Crystal, Space group, Theory, Result
KMoCl6, P21/m, r2SCAN+U+rVV10, density 2.58 g/cc; signed distance to the hull of all other phases (positive above) 19 meV per atom
Li2AlCrS4, No. 166, PBE, density 2.89 g/cc; cohesive energy Ec 4.00 eV/atom
BaLa2Ni2O6, No. 139, r2SCAN+U, density 6.59 g/cc; signed distance to the hull of all other phases (positive above) 42 meV per atom
CsLi3F4, No. 129, r2SCAN+rVV10, density 3.97 g/cc; signed distance to the hull of all other phases (positive above) 52 meV per atom; cohesive energy Ec 4.23 eV/atom